We ran hybrid DFT (HSE06) on the Cr_Hf defect in HfZrO4 (hafnium zirconate) [#7] (polar orthorhombic phase, Hf and Zr in alternate (001) planes, charge 0, spin 1, about C1 symmetry, nucleus: Zr with 7 O at 2.04 to 2.33 Å, 3.34 Å from the atom with the most spin) (remark: hardly checked against measurements for such a metal; the isotropic part is numerically unsure by about 3 MHz; the isotropic part lacks core polarization) and found that its smallest-magnitude principal value of the ⁹¹Zr hyperfine tensor is -3.88 MHz, its ⁹¹Zr principal hyperfine coupling constant of intermediate magnitude is -4.21 MHz and its largest-magnitude principal value of the ⁹¹Zr hyperfine tensor is -5.64 MHz.
We ran hybrid DFT (HSE06) on C_O–N_O in monoclinic zirconium(IV) oxide [#14] (charge 0, spin 1/2, on the O site with 4 Zr at a mean 2.21 Å and the O site with 3 Zr at a mean 2.09 Å, about C1 symmetry, nucleus: Zr with 6 O at 2.07 to 2.31 Å and 1 C at 2.41 Å, 3.69 Å from the atom with the most spin) (remark: this charge is never the stable one; the isotropic part is numerically unsure by about 3 MHz; the isotropic part lacks core polarization) and found that its smallest-magnitude principal value of the ⁹¹Zr hyperfine tensor is -1.01 MHz, its ⁹¹Zr principal hyperfine coupling constant of intermediate magnitude is -3.46 MHz and its largest-magnitude principal value of the ⁹¹Zr hyperfine tensor is -20.1 MHz.